DFT results

PBEsol gives a lone Mo adatom on the Zn-alloyed Cu(111) surface, with Zn in 25% of top-layer sites (remark: the same calculation in r2SCAN+rVV10 missed its lab check on metal adatoms; the added element's arrangement is assumed) an adsorption energy from the free atom (negative if bound) of -2.941 eV.
HSE06 on r²SCAN+rVV10 geometries predicts that vacancy-compensated Gd-doped Pca2₁ ZrO₂, Gd on 6.25% of cation sites and vacancies on 1.56% of O sites (stress-free, one quasi-random Zr30Gd2O63 cell, uniform polarization reversal with oxygen crossing the cation planes, through Pbcm) (remark: not checked against measurements) has a switching barrier of 177.1 meV per formula unit.